A C_i center in 8H-SiC in P6_3mc was studied in r²SCAN with HSE06 band edges, where its no. of unpaired e⁻ (charge +2) equals 0.00, its no. of unpaired e⁻ (charge +1) equals 1 and its no. of unpaired e⁻ (charge -1) equals 1. A neutral V_Sc center in tetragonal ScBa2O4 in I4/mmm (Sc-rich) was studied in r²SCAN, where its formation enthalpy equals 11.8 eV. Within r²SCAN with HSE06 band edges, an Al_i center in monoclinic Al2Se3 in Cc (in the growth that favours it most) (remark: further charges may be stable) is found to have an E_form (E_F at midgap) of 1.98 eV. The (512) surface of monoclinic Zr2HfCa3N6 in C2/m (terminated by CaZrN2 (out of Zr2HfCa3N6), with Ca2HfZrN4 (out of Zr2HfCa3N6) and Zr2HfCa3N6 beneath, from the bulk band edges) was studied in HSE06, where its CBM depth below vacuum equals 2.5 eV. Within r²SCAN, a dilute Al solute in ZrNi2Zn20 in Fd-3m (remark: it replaces Zn) is found to have an enthalpy of solution at saturation of 0.00 eV and a ΔV of 0.3 Å³ per solute atom. Within r²SCAN+U, the (010) surface of orthorhombic VMgO3 in Cmcm (O-terminated, with MgV beneath, from the bulk band edges) is found to have a VBM depth below vacuum of 6.2 eV. The (100) surface of cubic BaB6 in Pm-3m (terminated by half a layer of Ba, with B beneath) was studied in r²SCAN, where its tensile surface stress τ averaged over in-plane directions equals 0.5 N/m. Within r²SCAN with HSE06 band edges, a F_O center in triclinic BaAl2P4O14 in P-1 (site 2i at 0.23 0.64 0.98, in the growth that favours it most) is found to have an E_form (E_F at midgap) of 1.22 eV. The Sc_Ta + Ta_Sc antisite pair in orthorhombic TaScLa2O7 in Imma (charge: 0) was studied in r²SCAN, where its swap energy ΔE_swap for two nearby atoms equals -0.12 eV. Within r²SCAN+U, the (012) surface of Hf2MoO6 in P-1 (ending in O over O and Hf2MoO2) is found to have a magnetic moment within the atomic spheres of the uppermost Mo atoms of 1.08 Bohr magnetons. A F_S center in orthorhombic Zn4CdSe4S in Imm2 was studied in HSE06, where its transition level (+1/−1) above E_v equals 1.89 eV and its transition level (+1/−1) below E_c equals 0.41 eV. Within r²SCAN with HSE06 band edges, N on O's site in Sr2Ti3O8 in C2/m (site 4i at 0.09 0 0.4) is found to have an E_ZPL (electron capture, initial charge 0) of 3.02 eV, an E_rel (e⁻ capture at q = 0) of 1.30 eV, an average vibrational quantum for electron capture by a centre of charge 0 of 63 meV, a HR factor S, lower limit (e⁻ capture, charge state 0) of 20.5, a classical barrier height E_b for radiationless electron capture at defect charge 0 of 0.58 eV and a luminescence band maximum for radiative capture of an electron by the defect with charge 0 of 1.73 eV.